{"formula": "TiIn2Sn", "sg": "P4/mmm", "xc": "r²SCAN", "formation energy [eV/atom]": -0.1}
{"formula": "CaCoN", "sg": "P42/mmc", "xc": "r²SCAN", "formation energy [eV/atom]": -0.7}
{"formula": "rhombohedral Ta2W2C3", "sg": "R-3m", "xc": "r²SCAN", "formation energy [eV/atom]": -0.4}
{"formula": "monoclinic TiTeF8", "sg": "P2_1/c", "xc": "r2SCAN+rVV10", "formation energy [eV/atom]": -2.9}